| crystal | system | functional | mean distance from N to 2 O neighbours (for the defect's N) [Å] |
|---|---|---|---|
| sapphire (Al₂O₃) | gallium–nitrogen defect pair (Ga_Al–N_O), q = +4, point group C1 | HSE06 at r2SCAN's lattice | 1.354 |
| rutile SnO₂ | nitrogen–zinc defect pair (N_O–Zn_Sn), q = +3, point group C1 | HSE06 at r2SCAN's lattice | 1.250 |